rhenium germanide (ReGe2) (#139) by PBEsol => density of states within about 0.2 eV of the Fermi level 0.516 states/eV per atom, mean Fermi velocity 5.868 10⁵ m/s, shear modulus (Hill average) 96.23 GPa, Young's modulus (Hill average) 246.7 GPa, energy relative to the C2/m structure 183.9 meV/atom, Poisson's ratio (Hill average) 0.282